ωB97M-V//ωB97X-D3(BJ) predicts that an intermediate formed when RhF6 undergoes gas-phase ligand exchange with AlCl3 to yield RhClF5 and AlCl2F (quartet, whose only reacting bonds are the old Rh-F and the new Al-F) (remark: not checked against measurements) has an enthalpy relative to the separated reactants at 298 K of -254.1 kJ/mol. PBE0-D3(BJ)//ωB97X-D3(BJ) gives the product complex of the gas-phase protolysis Rh(C2H4)2(acac) + HCl → Rh(C2H4)2Cl + Hacac (singlet; Hacac: acetylacetone (enol), acac: acetylacetonate) (remark: not checked against measurements) an enthalpy relative to the separated reactants at 298 K of -45.9 kJ/mol. ωB97M-V//ωB97X-D3(BJ) gives the reactant complex (RC) for the ligand-exchange reaction ZrCl4 + SiH(CH3)3 → ZrHCl3 + SiCl(CH3)3 in the gas phase (multiplicity = 1) (remark: not checked against measurements) an enthalpy relative to the separated reactants at 298 K of -30.4 kJ/mol. ωB97M-V//ωB97X-D3(BJ) predicts that the entrance-channel complex for gas-phase formation of BBr2SiH2Br from BBr3 and SiH2 by insertion (multiplicity = 1) (remark: not checked against measurements) has an enthalpy relative to the separated reactants at 298 K of -93.4 kJ/mol. PBE0-D3(BJ)//ωB97X-D3(BJ) predicts that the reactant complex of the gas-phase oxidative addition Ir(acac) + HI → IrH(acac)I (singlet; acac: acetylacetonate) (remark: not checked against measurements) has an enthalpy relative to the separated reactants at 298 K of -124.9 kJ/mol. PW6B95-D3(BJ)//ωB97X-D3(BJ) predicts that the reactant complex (RC) for the abstraction Ti(CH3)Cl3(g) + H(g) → Ti(CH3)Cl2(g) + HCl(g) (in the doublet electronic state) (remark: not checked against measurements) has an enthalpy relative to the separated reactants at 298 K of -1.6 kJ/mol. PBE0-D3(BJ)//ωB97X-D3(BJ) gives the product complex of the gas-phase silylation Ni(CH2CHCH2)Cp + SiH4 → Ni(CH2CHCH2)(SiH3) + CpH (multiplicity = 1) (remark: not checked against measurements) an enthalpy relative to the separated reactants at 298 K of 6.6 kJ/mol. ωB97M-V//ωB97X-D3(BJ) predicts that the reactant complex of the gas-phase abstraction Al(CH3)2Cl + CH3 → Al(CH3)2 + CH3Cl (doublet) (remark: not checked against measurements) has an enthalpy relative to the separated reactants at 298 K of -28.0 kJ/mol. PBE0-D3(BJ)//ωB97X-D3(BJ) gives the pre-reactive complex for the silylation reaction InF3 + Si2H6 → In(SiH3)F2 + SiH3F in the gas phase (multiplicity = 1) (remark: not checked against measurements) an enthalpy relative to the separated reactants at 298 K of -38.0 kJ/mol. PBE0-D3(BJ)//ωB97X-D3(BJ) gives the reactant complex of the gas-phase reaction Al(CH3CH(CH3)O)(CH3)2 + cyclo[OSiH2OSiH2] → Al(OSiH2OSiH2OCH(CH3)2)(CH3)2 (singlet; second reactant: a molecular model of a siloxane ring of two Si; surface modeled: silica) (remark: not checked against measurements) an enthalpy relative to the separated reactants at 298 K of -95.4 kJ/mol. PW6B95-D3(BJ)//ωB97X-D3(BJ) predicts that the entrance-channel complex for gas-phase formation of Al(SiH3)(CH3)2 from AlH(CH3)2 and SiH2 by insertion (multiplicity = 1) (remark: not checked against measurements) has an enthalpy relative to the separated reactants at 298 K of -151.9 kJ/mol. PBE0-D3(BJ)//ωB97X-D3(BJ) gives the prereaction complex for gas-phase formation of Ta(NH2NH)Br4 and HBr from TaBr5 and N2H4 by protonolysis (multiplicity = 1) (remark: not checked against measurements) an enthalpy relative to the separated reactants at 298 K of -122.0 kJ/mol. ωB97M-V//ωB97X-D3(BJ) gives the reactant complex of the gas-phase reaction HfCpCl3 + Si(NH2)(OSiH3)3 → Hf(NHSi(OSiH3)3)Cl3 + CpH (singlet; second reactant: a molecular model of an amino group on oxide; surface modeled: silicon oxynitride) (remark: not checked against measurements) an enthalpy relative to the separated reactants at 298 K of -99.4 kJ/mol. r2SCAN-D4//ωB97X-D3(BJ) gives the product complex of the gas-phase protolysis Mo(CH2CHCH2)Cp(CO)2 + CH3OH → Mo(CH3O)Cp(CO)2 + CH3CHCH2 (multiplicity = 1) (remark: not checked against measurements) an enthalpy relative to the separated reactants at 298 K of -2.4 kJ/mol. ωB97M-V//ωB97X-D3(BJ) predicts that the Si(CH3)3(OSiH2OSiH2OH)···CH3OH product complex formed from Si(CH3)3(OCH3) and HOSiH2OSiH2OH in the gas phase (singlet; path: proton relay through the neighboring OH; second reactant: a molecular model of a pair of neighbouring silanols; surface modeled: silica) (remark: not checked against measurements) has an enthalpy relative to the separated reactants at 298 K of -64.7 kJ/mol. PBE0-D3(BJ)//ωB97X-D3(BJ) gives an intermediate of the gas-phase ligand exchange Rh(hfac)(CO)2 + AlH3 → RhH(CO)2 + AlH2(hfac) (singlet, with both the old and the new bonds; hfac: hexafluoroacetylacetonate) (remark: not checked against measurements) an enthalpy relative to the separated reactants at 298 K of -132.6 kJ/mol. r2SCAN-D4//ωB97X-D3(BJ) predicts that the product complex of the gas-phase reaction RuCp2 + Si(CH3)(OSiH3)3 → Ru(CH3)Cp + Si(OSiH3)3(cyclo[CHCHCHCHCH]) (singlet; second reactant: a molecular model of a methyl; surface modeled: a low-k organosilicate) (remark: not checked against measurements) has an enthalpy relative to the separated reactants at 298 K of 184.0 kJ/mol. r2SCAN-D4//ωB97X-D3(BJ) predicts that the reactant complex (RC) for MoCl5 + Si(NH2)4 → Mo(NH2)Cl4 + SiCl(NH2)3 in the gas phase (doublet; second reactant: a molecular model of an amino group; surface modeled: silicon nitride) (remark: not checked against measurements) has an enthalpy relative to the separated reactants at 298 K of -109.0 kJ/mol. r2SCAN-D4//ωB97X-D3(BJ) predicts that the pre-reactive complex for the oxidative addition reaction Pt(CH3)2(CO) + HCl → PtH(CH3)2Cl(CO) in the gas phase (multiplicity = 1) (remark: not checked against measurements) has an enthalpy relative to the separated reactants at 298 K of -42.2 kJ/mol. ωB97M-V//ωB97X-D3(BJ) predicts that the reactant complex of the gas-phase reaction Ru(C2H5)Cp(CO) + Si(OH)3(Si(OH)3) → Ru(Si(OH)3)2(C2H5)Cp(CO) (singlet; second reactant: a molecular model of an oxygen vacancy, which is an Si-Si bond; surface modeled: silica) (remark: not checked against measurements) has an enthalpy relative to the separated reactants at 298 K of -43.8 kJ/mol. ωB97M-V//ωB97X-D3(BJ) gives the post-reaction complex of the ligand exchange IrCl(CO)3 + BH3 → IrH(CO)3 + BH2Cl in the gas phase (multiplicity = 1) (remark: not checked against measurements) an enthalpy relative to the separated reactants at 298 K of -95.3 kJ/mol. PW6B95-D3(BJ)//ωB97X-D3(BJ) gives the pre-reactive complex for the oxidative addition reaction RuCl2(CO)2 + NH3 → RuH(NH2)Cl2(CO)2 in the gas phase (multiplicity = 1) (remark: not checked against measurements) an enthalpy relative to the separated reactants at 298 K of -146.8 kJ/mol. r2SCAN-D4//ωB97X-D3(BJ) predicts that the reactant complex of the gas-phase protolysis MoO2Br2 + CH3OH → MoO2(CH3O)Br + HBr (singlet) (remark: not checked against measurements) has an enthalpy relative to the separated reactants at 298 K of -41.3 kJ/mol. r2SCAN-D4//ωB97X-D3(BJ) predicts that the pre-reactive complex for the oxidative addition reaction RhCl(PF3) + SiH2Cl2 → RhH(SiHCl2)Cl(PF3) in the gas phase (spin multiplicity 3) (remark: not checked against measurements) has an enthalpy relative to the separated reactants at 298 K of -51.2 kJ/mol. PW6B95-D3(BJ)//ωB97X-D3(BJ) predicts that the pre-reactive complex for WCl5 + cyclo-(NHSiH2NHSiH2) → W(NHSiH2NHSiH2Cl)Cl4 (gas phase) (doublet; second reactant: a molecular model of a silazane ring of two Si; surface modeled: silicon nitride) (remark: not checked against measurements; a structure keeps a stray imaginary mode; strong spin-orbit coupling is left out) has an enthalpy relative to the separated reactants at 298 K of -105.5 kJ/mol. PW6B95-D3(BJ)//ωB97X-D3(BJ) predicts that the encounter complex of HfI4 and Si(O)(OSiH3)2 on the gas-phase pathway to Hf(OSiI(OSiH3)2)I3 (singlet; second reactant: a molecular model of a silanone, which is an Si=O; surface modeled: silica) (remark: not checked against measurements) has an enthalpy relative to the separated reactants at 298 K of -106.3 kJ/mol. PBE0-D3(BJ)//ωB97X-D3(BJ) predicts that the product complex of the gas-phase reaction MoCl5 + SiH(OSiH3)3 → MoHCl4 + SiCl(OSiH3)3 (doublet; second reactant: a molecular model of a hydride; surface modeled: silica) (remark: not checked against measurements) has an enthalpy relative to the separated reactants at 298 K of -77.1 kJ/mol. r2SCAN-D4//ωB97X-D3(BJ) predicts that an intermediate (IM) formed from TiI4 and SiH2 en route to the insertion product Ti(SiH2I)I3 in the gas phase (2S+1 = 1, both reactant-side and product-side bonds present) (remark: not checked against measurements) has an enthalpy relative to the separated reactants at 298 K of -134.8 kJ/mol. r2SCAN-D4//ωB97X-D3(BJ) predicts that the post-reaction complex of the ligand exchange HfF4 + SiH2Cl2 → HfClF3 + SiH2ClF in the gas phase (multiplicity = 1) (remark: not checked against measurements) has an enthalpy relative to the separated reactants at 298 K of -57.7 kJ/mol. ωB97M-V//ωB97X-D3(BJ) predicts that an intermediate formed when Ni(CH2CHCH2)2 undergoes gas-phase ligand exchange with AlCl3 to yield Ni(CH2CHCH2)Cl and Al(CH2CHCH2)Cl2 (2S+1 = 1, both reactant-side and product-side bonds present) (remark: not checked against measurements) has an enthalpy relative to the separated reactants at 298 K of -113.5 kJ/mol. ωB97M-V//ωB97X-D3(BJ) predicts that the reactant complex of the gas-phase reaction HN(CH3)2 + Si(O)(OSiH3)2 → Si(OH)(OSiH3)2(N(CH3)2) (singlet; second reactant: a molecular model of a silanone, which is an Si=O; surface modeled: silica) (remark: not checked against measurements) has an enthalpy relative to the separated reactants at 298 K of -170.2 kJ/mol. ωB97M-V//ωB97X-D3(BJ) gives the reactant complex (RC) for the ligand-exchange reaction IrCl(CO)3 + AlH3 → IrH(CO)3 + AlH2Cl in the gas phase (multiplicity = 1) (remark: not checked against measurements) an enthalpy relative to the separated reactants at 298 K of -48.4 kJ/mol.